1. ZrTi₂N₂O (space group #107), (110) face, 8.7 Å thick layer: PBEsol density of states within about 0.2 eV of the Fermi level 0.502 states/eV per atom